Q: What does PET-MAD-S 1.6 (machine-learned potential) give for the point defect v_{Nb}^{0} in rhombohedral ScNbC2 [#166] (under -0.5% of biaxial strain in the (0001) plane ({111} on the underlying cubic axes), 28-atom cell, from the pure elements)?
A: The formation energy is 9.22 eV.

Task: estimate the DFT (LDA) result for the (110) facet of tetragonal TiMoN [#109] (4.4 Å film).
Answer: mean density of states in a window of roughly ±0.2 eV centred on E_F 1.035 states/eV per atom

Task: estimate the DFT-PBE result for the (010) facet of orthorhombic Ti3MoN2 [#44] (8.4 Å film).
Answer: mean density of states in a window of roughly ±0.2 eV centred on E_F 0.901 states/eV per atom

Q: What does DFT-PBEsol give for the point defect v_{Ge}^{0} in a sheet of germanium monohydride (GeH) (36-atom cell)?
A: The conduction band minimum below the vacuum level is 4.61 eV.